formula; case; functional; remark; smallest bonded O–Hf distance [Å]; longest O–Hf bond [Å]; substrate–adsorbate bond distance d(O–Mo) [Å]
hydroxylated (-111) surface of monoclinic HfO2 with 2.3 terminal and 2.3 bridging OH groups per nm²; "surface O atom (bonded to 3 Hf, and to Mo of the adsorbate; 1.1 Å below the adsorbate-free surface's top heavy atom) beside the adsorbed product of the step O-H* + MoOCl4 → O-MoOCl3* + HCl, coverage 0.76 per nm²"; r²SCAN+rVV10; the product may have lower forms; 2.18; 2.34; 2.25